Calculated properties

ωB97M-V/SMD//B3LYP-D4 with 12 explicit outer waters predicts that [Fe(NH3)6]2+ (solvent: water) (OC-6 geometry, quintet) has a summed IAO partial charge of the outer waters of 0.14 e.
ωB97M-V/SMD//B3LYP-D4 with 12 explicit outer waters gives [WO2(HPO4)(H2PO4)(OH)(H2O)]²⁻ dissolved in water (octahedral, singlet, ligand bound by 2 phosphoryl O, protonated at phosphoryl O ×3; ligand, in any protonation state: phosphate) a summed IAO partial charge of the outer waters of -0.21 e.
ωB97M-V/SMD//B3LYP-D4 with 12 explicit outer waters gives Ca(C2H3O2)(H2O)6⁺ (aq) (dodecahedral, singlet, ligand bound by 2 carboxyl O; ligand, in any protonation state: acetate) a summed IAO partial charge of the outer waters of 0.32 e.
ωB97M-V/SMD//B3LYP-D4 with 12 explicit outer waters predicts that [TeO(C6H4O2)(OH)3]⁻ in aqueous solution (octahedral, singlet, ligand bound by 2 phenolic O; ligand, in any protonation state: catecholate) has a summed IAO partial charge of the outer waters of -0.28 e.
ωB97M-V/SMD//B3LYP-D4 with 12 explicit outer waters predicts that [WO2(C4H4O6)(OH)]⁻ in aqueous solution (octahedral, singlet, ligand bound by 1 alcohol O and 2 carboxyl O, protonated at alcohol O and carboxyl O; ligand, in any protonation state: L-tartrate) has a summed IAO partial charge of the outer waters of -0.06 e.
ωB97M-V/SMD//B3LYP-D4 with 12 explicit outer waters gives [Ni(NH3)6]2+ (solvent: water) (triplet state, octahedral geometry) a summed IAO partial charge of the outer waters of 0.22 e.
ωB97M-V/SMD//B3LYP-D4 with 12 explicit outer waters predicts that aqueous [Si(C4H3O5)(OH)3]²⁻ (trigonal bipyramidal, singlet, ligand bound by 1 alcohol O and 1 carboxyl O; ligand, in any protonation state: L-malate) has a summed IAO partial charge of the outer waters of -0.47 e.
ωB97M-V/SMD//B3LYP-D4 with 12 explicit outer waters gives the aqueous [Co(C3H4N2)(H2O)5]³⁺ ion (octahedral, singlet, ligand bound by 1 ring N, protonated at ring N; ligand, in any protonation state: pyrazole) a summed IAO partial charge of the outer waters of 0.93 e.